Relaxed structures from a DFT study of interstitial C at the threading edge (a-type) dislocation in AlN (P63mc)

They can include metastable forms and reference structures, such as a clean host or a free molecule. Learned potentials proposed many of the starting structures, and made any amorphous part.

The defect in the perfect supercell (Al336CN336), relaxed in r2SCAN:
673
Lattice="17.088 -18.8346 0 20.1949 18.8346 0 0 0 9.9566" pbc="T T T"
Al 32.448 -0.717 0.135
Al 35.904 -0.716 0.135
N 34.176 -1.372 0.184
N 17.109 -17.003 1.885
N 15.539 -14.336 1.889
N 18.654 -14.331 1.887
N 21.754 -14.345 1.885
N 10.871 -11.65 1.886
N 23.305 -11.657 1.884
N 13.981 -11.65 1.887
N 17.091 -11.65 1.886
N 20.201 -11.65 1.885
N 9.319 -8.964 1.884
N 12.427 -8.963 1.885
N 15.535 -8.963 1.885
N 18.644 -8.963 1.885
N 21.752 -8.965 1.884
N 24.856 -8.969 1.883
N 7.766 -6.276 1.884
N 10.874 -6.275 1.884
N 13.981 -6.275 1.884
N 17.089 -6.276 1.884
N 20.196 -6.276 1.884
N 23.303 -6.278 1.883
N 26.408 -6.281 1.882
N 29.514 -6.285 1.878
N 6.215 -3.587 1.884
N 9.321 -3.587 1.884
N 12.428 -3.587 1.884
N 15.535 -3.587 1.884
N 18.642 -3.588 1.884
N 21.748 -3.588 1.884
N 24.854 -3.588 1.884
N 27.958 -3.589 1.885
N 31.063 -3.586 1.873
N 1.585 -0.891 1.882
N 4.672 -0.894 1.885
N 7.771 -0.897 1.884
N 10.875 -0.898 1.884
N 13.981 -0.899 1.883
N 17.088 -0.9 1.883
N 20.194 -0.899 1.883
N 23.298 -0.898 1.884
N 26.397 -0.896 1.885
N 29.484 -0.892 1.882
N 3.116 1.802 1.888
N 6.218 1.796 1.885
N 9.322 1.792 1.884
N 12.428 1.789 1.883
N 15.534 1.788 1.882
N 18.641 1.788 1.883
N 21.747 1.79 1.883
N 24.852 1.793 1.885
N 27.954 1.801 1.888
N 31.048 1.831 1.885
N 34.176 1.805 1.888
N 7.769 4.484 1.884
N 10.874 4.479 1.883
N 13.98 4.476 1.881
N 17.088 4.475 1.881
N 20.195 4.477 1.882
N 23.301 4.48 1.883
N 26.404 4.488 1.885
N 29.504 4.503 1.886
N 32.619 4.499 1.889
N 9.321 7.172 1.882
N 12.425 7.164 1.881
N 15.533 7.161 1.879
N 18.642 7.162 1.879
N 21.75 7.165 1.881
N 24.853 7.175 1.883
N 27.957 7.184 1.885
N 13.976 9.847 1.878
N 17.088 9.846 1.876
N 20.199 9.848 1.879
N 10.873 9.86 1.881
N 23.302 9.862 1.881
N 26.406 9.869 1.883
N 15.526 12.525 1.87
N 18.649 12.526 1.87
N 21.749 12.551 1.878
N 24.855 12.556 1.883
N 17.088 15.182 1.867
N 20.201 15.249 1.873
N 23.306 15.247 1.885
N 32.498 -0.82 2.009
N 35.854 -0.819 2.009
Al 34.176 -1.758 2.26
Al 13.981 -15.229 2.475
Al 17.1 -15.218 2.481
Al 20.201 -15.239 2.476
Al 21.752 -12.551 2.474
Al 12.427 -12.543 2.477
Al 15.536 -12.543 2.477
Al 18.648 -12.541 2.477
Al 10.873 -9.858 2.475
Al 13.981 -9.857 2.475
Al 17.09 -9.857 2.475
Al 20.198 -9.858 2.474
Al 23.303 -9.864 2.473
Al 26.408 -9.869 2.471
Al 9.32 -7.171 2.474
Al 12.427 -7.17 2.474
Al 15.535 -7.17 2.474
Al 18.643 -7.171 2.474
Al 21.75 -7.172 2.474
Al 24.855 -7.176 2.472
Al 27.96 -7.181 2.47
Al 4.663 -4.486 2.474
Al 7.768 -4.483 2.474
Al 10.874 -4.483 2.474
Al 13.981 -4.482 2.474
Al 17.088 -4.483 2.474
Al 20.195 -4.484 2.473
Al 23.301 -4.485 2.473
Al 26.406 -4.488 2.473
Al 29.512 -4.492 2.468
Al 3.125 -1.793 2.478
Al 6.22 -1.794 2.475
Al 9.323 -1.794 2.474
Al 12.428 -1.794 2.473
Al 15.534 -1.795 2.473
Al 18.641 -1.795 2.473
Al 21.746 -1.795 2.473
Al 24.849 -1.795 2.474
Al 27.944 -1.795 2.477
Al 31.013 -1.802 2.509
Al 1.561 0.905 2.476
Al 4.666 0.9 2.476
Al 7.769 0.897 2.474
Al 10.874 0.895 2.473
Al 13.981 0.894 2.472
Al 17.088 0.893 2.472
Al 20.194 0.894 2.473
Al 23.3 0.895 2.474
Al 26.404 0.898 2.475
Al 29.508 0.904 2.476
Al 32.6 0.962 2.52
Al 35.752 0.962 2.52
Al 6.216 3.589 2.474
Al 9.321 3.585 2.473
Al 12.427 3.582 2.472
Al 15.534 3.581 2.471
Al 18.641 3.581 2.471
Al 21.748 3.583 2.472
Al 24.854 3.587 2.474
Al 27.957 3.594 2.476
Al 31.057 3.616 2.48
Al 7.768 6.278 2.473
Al 10.872 6.272 2.472
Al 13.979 6.269 2.47
Al 17.088 6.268 2.47
Al 20.196 6.269 2.471
Al 23.303 6.273 2.472
Al 26.407 6.281 2.474
Al 29.51 6.293 2.476
Al 12.423 8.957 2.47
Al 15.532 8.954 2.468
Al 18.643 8.955 2.468
Al 21.753 8.958 2.471
Al 24.855 8.968 2.472
Al 27.96 8.975 2.474
Al 13.972 11.64 2.469
Al 17.088 11.641 2.462
Al 20.203 11.641 2.469
Al 23.303 11.656 2.47
Al 26.408 11.661 2.473
Al 15.517 14.326 2.459
Al 18.659 14.327 2.459
Al 21.752 14.345 2.468
Al 20.251 17.034 2.509
N 34.176 -1.796 4.297
N 15.511 14.327 4.343
N 18.665 14.327 4.343
N 13.981 -15.227 4.377
N 17.095 -15.228 4.379
N 20.198 -15.241 4.376
N 21.75 -12.553 4.374
N 12.426 -12.544 4.376
N 15.536 -12.543 4.376
N 18.645 -12.544 4.375
N 10.873 -9.858 4.374
N 13.981 -9.857 4.375
N 17.089 -9.858 4.375
N 20.197 -9.859 4.374
N 23.302 -9.865 4.373
N 26.407 -9.869 4.371
N 9.32 -7.171 4.373
N 12.427 -7.17 4.374
N 15.535 -7.17 4.374
N 18.642 -7.171 4.373
N 21.749 -7.173 4.373
N 24.855 -7.176 4.372
N 27.959 -7.181 4.37
N 4.662 -4.485 4.373
N 7.768 -4.483 4.373
N 10.874 -4.482 4.373
N 13.981 -4.482 4.373
N 17.088 -4.483 4.373
N 20.195 -4.483 4.373
N 23.302 -4.485 4.373
N 26.407 -4.487 4.373
N 29.51 -4.492 4.37
N 3.115 -1.793 4.378
N 6.217 -1.794 4.374
N 9.322 -1.794 4.373
N 12.428 -1.794 4.373
N 15.534 -1.794 4.373
N 18.641 -1.795 4.373
N 21.747 -1.795 4.373
N 24.852 -1.795 4.374
N 27.954 -1.794 4.378
N 31.036 -1.81 4.389
N 1.556 0.9 4.378
N 4.663 0.899 4.375
N 7.768 0.896 4.374
N 10.874 0.895 4.373
N 13.981 0.894 4.372
N 17.088 0.894 4.372
N 20.195 0.894 4.372
N 23.301 0.895 4.373
N 26.407 0.897 4.375
N 29.513 0.899 4.377
N 32.619 0.943 4.397
N 35.733 0.943 4.397
N 6.215 3.589 4.374
N 9.32 3.585 4.373
N 12.426 3.583 4.371
N 15.534 3.582 4.371
N 18.642 3.582 4.371
N 21.749 3.583 4.372
N 24.855 3.586 4.373
N 27.96 3.592 4.375
N 31.063 3.606 4.379
N 7.767 6.277 4.373
N 10.871 6.272 4.371
N 13.979 6.27 4.37
N 17.088 6.269 4.369
N 20.196 6.271 4.37
N 23.304 6.273 4.372
N 26.408 6.28 4.373
N 29.513 6.289 4.375
N 12.423 8.958 4.369
N 15.533 8.957 4.367
N 18.643 8.957 4.367
N 21.753 8.959 4.369
N 24.856 8.968 4.372
N 27.961 8.974 4.373
N 13.973 11.643 4.366
N 17.088 11.645 4.36
N 20.202 11.644 4.366
N 23.304 11.655 4.37
N 26.409 11.661 4.372
N 21.754 14.344 4.37
N 20.228 17.026 4.39
Al 32.613 -0.887 4.874
Al 35.739 -0.887 4.874
Al 15.531 12.539 4.947
Al 18.644 12.539 4.947
Al 17.088 15.225 4.856
Al 17.101 -17.021 4.976
Al 15.537 -14.336 4.967
Al 18.649 -14.337 4.966
Al 21.752 -14.346 4.964
Al 10.872 -11.65 4.965
Al 20.199 -11.652 4.964
Al 23.304 -11.658 4.963
Al 13.981 -11.65 4.965
Al 17.091 -11.65 4.965
Al 9.319 -8.964 4.963
Al 12.427 -8.963 4.964
Al 15.535 -8.963 4.964
Al 18.643 -8.963 4.963
Al 21.751 -8.965 4.963
Al 24.856 -8.97 4.961
Al 7.766 -6.276 4.962
Al 10.874 -6.275 4.963
Al 13.981 -6.275 4.963
Al 17.089 -6.275 4.963
Al 20.196 -6.276 4.963
Al 23.303 -6.278 4.962
Al 26.408 -6.281 4.961
Al 29.513 -6.286 4.958
Al 6.214 -3.587 4.963
Al 9.321 -3.587 4.963
Al 12.428 -3.587 4.963
Al 15.535 -3.587 4.963
Al 18.642 -3.587 4.962
Al 21.749 -3.588 4.962
Al 24.855 -3.589 4.963
Al 27.961 -3.591 4.962
Al 31.065 -3.598 4.965
Al 1.565 -0.893 4.978
Al 4.666 -0.895 4.965
Al 7.769 -0.897 4.963
Al 10.875 -0.898 4.962
Al 13.981 -0.899 4.962
Al 17.088 -0.899 4.962
Al 20.194 -0.899 4.962
Al 23.3 -0.898 4.963
Al 26.403 -0.897 4.965
Al 29.504 -0.895 4.978
Al 3.111 1.799 4.965
Al 6.216 1.795 4.964
Al 9.321 1.792 4.962
Al 12.427 1.79 4.962
Al 15.534 1.789 4.961
Al 18.641 1.789 4.961
Al 21.748 1.79 4.962
Al 24.853 1.793 4.963
Al 27.958 1.797 4.964
Al 31.056 1.813 4.976
Al 34.176 1.82 4.985
Al 7.768 4.484 4.963
Al 10.873 4.48 4.961
Al 13.98 4.477 4.96
Al 17.088 4.477 4.96
Al 20.195 4.478 4.96
Al 23.301 4.481 4.962
Al 26.406 4.487 4.964
Al 29.509 4.497 4.966
Al 32.621 4.498 4.967
Al 9.321 7.172 4.961
Al 12.426 7.166 4.959
Al 15.534 7.164 4.958
Al 18.642 7.165 4.958
Al 21.75 7.167 4.96
Al 24.854 7.174 4.962
Al 27.958 7.182 4.963
Al 10.873 9.86 4.959
Al 13.978 9.851 4.956
Al 17.088 9.852 4.954
Al 20.197 9.852 4.956
Al 23.302 9.862 4.96
Al 26.407 9.868 4.962
Al 21.75 12.55 4.958
Al 24.855 12.556 4.961
Al 20.199 15.237 4.965
Al 23.303 15.246 4.962
N 17.088 15.175 6.736
N 32.606 -0.876 6.786
N 35.746 -0.875 6.786
N 15.53 12.527 6.845
N 18.646 12.527 6.845
N 17.102 -17.024 6.869
N 15.535 -14.339 6.867
N 18.649 -14.338 6.864
N 21.752 -14.346 6.864
N 10.872 -11.652 6.864
N 13.981 -11.651 6.864
N 17.09 -11.651 6.864
N 20.2 -11.652 6.863
N 23.304 -11.658 6.862
N 9.319 -8.964 6.863
N 12.427 -8.963 6.863
N 15.535 -8.963 6.863
N 18.644 -8.964 6.863
N 21.751 -8.965 6.862
N 24.856 -8.969 6.861
N 7.766 -6.276 6.862
N 10.873 -6.276 6.863
N 13.981 -6.275 6.863
N 17.089 -6.276 6.863
N 20.196 -6.276 6.862
N 23.303 -6.277 6.862
N 26.409 -6.28 6.86
N 29.515 -6.283 6.858
N 6.213 -3.587 6.863
N 9.32 -3.587 6.862
N 12.427 -3.587 6.862
N 15.535 -3.588 6.862
N 18.642 -3.588 6.862
N 21.749 -3.588 6.862
N 24.856 -3.589 6.862
N 27.964 -3.59 6.861
N 31.074 -3.589 6.867
N 1.555 -0.892 6.878
N 4.663 -0.895 6.865
N 7.768 -0.897 6.863
N 10.874 -0.898 6.862
N 13.981 -0.899 6.862
N 17.088 -0.9 6.861
N 20.195 -0.899 6.862
N 23.301 -0.899 6.862
N 26.407 -0.897 6.864
N 29.514 -0.894 6.877
N 3.112 1.8 6.865
N 6.216 1.795 6.863
N 9.321 1.792 6.862
N 12.427 1.789 6.861
N 15.534 1.788 6.861
N 18.641 1.788 6.861
N 21.748 1.79 6.861
N 24.853 1.793 6.863
N 27.957 1.798 6.865
N 31.056 1.81 6.869
N 34.176 1.808 6.88
N 7.769 4.484 6.862
N 10.874 4.479 6.861
N 13.98 4.476 6.86
N 17.088 4.475 6.859
N 20.195 4.476 6.86
N 23.301 4.48 6.861
N 26.405 4.487 6.863
N 29.508 4.496 6.864
N 32.622 4.495 6.867
N 9.321 7.172 6.861
N 12.425 7.164 6.858
N 15.533 7.161 6.857
N 18.642 7.162 6.857
N 21.75 7.165 6.859
N 24.854 7.175 6.861
N 27.958 7.182 6.863
N 13.977 9.847 6.854
N 17.088 9.845 6.853
N 20.198 9.848 6.854
N 10.873 9.861 6.859
N 23.302 9.863 6.86
N 26.407 9.868 6.861
N 21.749 12.553 6.859
N 24.854 12.557 6.861
N 20.189 15.246 6.868
N 23.3 15.247 6.862
Al 34.176 -1.828 7.17
Al 26.408 -9.869 7.45
Al 27.961 -7.179 7.448
Al 31.089 -1.784 7.441
Al 32.615 0.902 7.434
Al 35.738 0.902 7.434
Al 12.426 3.582 7.45
Al 15.534 3.581 7.449
Al 18.642 3.581 7.449
Al 10.872 6.272 7.449
Al 13.979 6.269 7.448
Al 17.088 6.268 7.447
Al 20.196 6.269 7.448
Al 23.303 6.273 7.45
Al 12.423 8.957 7.447
Al 15.532 8.954 7.444
Al 18.644 8.954 7.444
Al 21.752 8.958 7.447
Al 13.975 11.64 7.44
Al 17.088 11.639 7.436
Al 20.201 11.641 7.44
Al 23.303 11.657 7.449
Al 15.541 14.326 7.418
Al 18.635 14.326 7.418
Al 20.175 17.051 7.441
Al 13.981 -15.234 7.463
Al 17.094 -15.229 7.453
Al 20.199 -15.241 7.454
Al 21.751 -12.552 7.452
Al 12.427 -12.546 7.455
Al 15.536 -12.545 7.455
Al 18.646 -12.545 7.453
Al 10.873 -9.859 7.453
Al 13.981 -9.858 7.453
Al 17.089 -9.858 7.453
Al 20.198 -9.859 7.452
Al 23.303 -9.864 7.451
Al 9.32 -7.171 7.452
Al 12.427 -7.17 7.452
Al 15.535 -7.17 7.452
Al 18.643 -7.171 7.452
Al 21.75 -7.173 7.452
Al 24.856 -7.176 7.45
Al 4.659 -4.485 7.451
Al 7.767 -4.483 7.452
Al 10.874 -4.483 7.452
Al 13.981 -4.483 7.452
Al 17.088 -4.483 7.452
Al 20.196 -4.484 7.452
Al 23.303 -4.485 7.451
Al 26.41 -4.487 7.45
Al 29.518 -4.488 7.451
Al 3.109 -1.795 7.452
Al 6.215 -1.794 7.452
Al 9.321 -1.794 7.452
Al 12.428 -1.794 7.451
Al 15.534 -1.795 7.451
Al 18.641 -1.795 7.451
Al 21.748 -1.795 7.451
Al 24.854 -1.795 7.452
Al 27.96 -1.796 7.452
Al 1.559 0.905 7.458
Al 4.663 0.899 7.453
Al 7.768 0.896 7.452
Al 10.874 0.895 7.451
Al 13.981 0.893 7.451
Al 17.088 0.893 7.451
Al 20.195 0.893 7.451
Al 23.301 0.895 7.452
Al 26.406 0.897 7.453
Al 29.51 0.904 7.457
Al 6.216 3.589 7.452
Al 9.32 3.585 7.451
Al 21.749 3.583 7.45
Al 24.855 3.586 7.452
Al 27.959 3.593 7.453
Al 31.064 3.605 7.452
Al 7.768 6.277 7.451
Al 26.407 6.281 7.452
Al 29.512 6.289 7.453
Al 24.855 8.968 7.45
Al 27.96 8.974 7.452
Al 26.408 11.661 7.451
Al 21.746 14.348 7.451
C 34.176 -2.163 9.075
N 26.406 -9.87 9.349
N 27.957 -7.18 9.348
N 29.513 -4.486 9.35
N 32.581 0.968 9.337
N 35.771 0.968 9.338
N 12.426 3.582 9.35
N 15.534 3.581 9.349
N 18.642 3.581 9.349
N 10.87 6.269 9.349
N 13.978 6.267 9.348
N 17.088 6.267 9.347
N 20.198 6.268 9.348
N 23.306 6.271 9.349
N 12.417 8.95 9.346
N 15.53 8.949 9.345
N 18.646 8.95 9.345
N 21.759 8.951 9.346
N 24.857 8.968 9.35
N 13.955 11.616 9.339
N 17.088 11.625 9.341
N 20.221 11.617 9.339
N 23.306 11.656 9.348
N 15.484 14.247 9.326
N 18.692 14.247 9.326
N 21.751 14.351 9.35
N 13.981 -15.229 9.361
N 17.102 -15.206 9.351
N 20.2 -15.239 9.354
N 21.751 -12.552 9.352
N 12.427 -12.541 9.354
N 15.535 -12.541 9.354
N 18.648 -12.538 9.352
N 10.873 -9.857 9.352
N 13.981 -9.856 9.353
N 17.089 -9.856 9.353
N 20.198 -9.857 9.352
N 23.302 -9.864 9.351
N 9.32 -7.17 9.351
N 12.428 -7.17 9.352
N 15.535 -7.169 9.352
N 18.642 -7.17 9.352
N 21.749 -7.172 9.351
N 24.854 -7.176 9.35
N 4.662 -4.485 9.351
N 7.768 -4.483 9.351
N 10.874 -4.482 9.351
N 13.981 -4.482 9.351
N 17.088 -4.482 9.351
N 20.195 -4.483 9.351
N 23.302 -4.484 9.351
N 26.407 -4.487 9.351
N 3.116 -1.796 9.35
N 6.217 -1.794 9.351
N 9.322 -1.794 9.351
N 12.428 -1.794 9.351
N 15.534 -1.794 9.351
N 18.641 -1.795 9.351
N 21.747 -1.795 9.351
N 24.852 -1.796 9.351
N 27.953 -1.798 9.35
N 31.083 -1.775 9.36
N 1.563 0.907 9.36
N 4.665 0.899 9.353
N 7.768 0.896 9.352
N 10.874 0.895 9.351
N 13.98 0.894 9.35
N 17.088 0.893 9.35
N 20.195 0.893 9.35
N 23.301 0.894 9.351
N 26.405 0.896 9.353
N 29.507 0.906 9.36
N 6.215 3.589 9.352
N 9.319 3.584 9.351
N 21.749 3.582 9.35
N 24.855 3.585 9.351
N 27.959 3.594 9.354
N 31.056 3.628 9.351
N 7.767 6.277 9.351
N 26.408 6.281 9.351
N 29.51 6.296 9.352
N 27.961 8.976 9.351
N 26.409 11.662 9.35
N 20.181 17.061 9.36
Al 17.121 -16.982 9.941
Al 15.537 -14.332 9.945
Al 18.655 -14.326 9.944
Al 21.754 -14.345 9.942
Al 23.304 -11.657 9.941
Al 10.872 -11.649 9.942
Al 13.981 -11.648 9.943
Al 17.091 -11.648 9.943
Al 20.201 -11.648 9.942
Al 9.319 -8.963 9.941
Al 12.427 -8.962 9.942
Al 15.535 -8.962 9.942
Al 18.644 -8.963 9.942
Al 21.751 -8.964 9.941
Al 24.856 -8.969 9.94
Al 7.767 -6.276 9.941
Al 10.874 -6.275 9.941
Al 13.981 -6.275 9.941
Al 17.089 -6.275 9.941
Al 20.196 -6.276 9.941
Al 23.303 -6.277 9.94
Al 26.407 -6.281 9.939
Al 29.512 -6.286 9.934
Al 6.215 -3.587 9.941
Al 9.321 -3.587 9.941
Al 12.428 -3.587 9.941
Al 15.535 -3.587 9.941
Al 18.642 -3.587 9.941
Al 21.749 -3.588 9.941
Al 24.854 -3.589 9.94
Al 27.96 -3.592 9.941
Al 31.076 -3.595 9.931
Al 1.578 -0.893 9.94
Al 4.668 -0.895 9.942
Al 7.77 -0.897 9.941
Al 10.875 -0.898 9.941
Al 13.981 -0.899 9.94
Al 17.088 -0.899 9.94
Al 20.194 -0.899 9.94
Al 23.299 -0.899 9.941
Al 26.402 -0.897 9.942
Al 29.491 -0.895 9.94
Al 3.118 1.802 9.946
Al 6.218 1.795 9.942
Al 9.321 1.792 9.941
Al 12.427 1.789 9.94
Al 15.534 1.788 9.939
Al 18.641 1.788 9.94
Al 21.748 1.79 9.94
Al 24.852 1.793 9.942
Al 27.952 1.801 9.946
Al 34.176 1.803 9.94
Al 31.037 1.852 9.94
Al 7.769 4.484 9.941
Al 10.873 4.478 9.94
Al 13.98 4.475 9.939
Al 17.088 4.475 9.938
Al 20.195 4.476 9.939
Al 23.302 4.479 9.94
Al 26.404 4.488 9.942
Al 29.503 4.508 9.944
Al 32.621 4.502 9.945
Al 9.32 7.172 9.939
Al 12.423 7.161 9.938
Al 15.533 7.159 9.937
Al 18.643 7.159 9.937
Al 21.752 7.162 9.938
Al 24.854 7.175 9.94
Al 27.957 7.185 9.942
Al 13.969 9.835 9.936
Al 17.088 9.835 9.933
Al 20.206 9.836 9.936
Al 10.872 9.86 9.937
Al 23.303 9.861 9.937
Al 26.407 9.869 9.94
Al 15.505 12.478 9.93
Al 18.67 12.479 9.93
Al 21.752 12.55 9.934
Al 24.856 12.556 9.939
Al 17.088 14.956 9.95
Al 20.187 15.241 9.931
Al 23.304 15.245 9.941
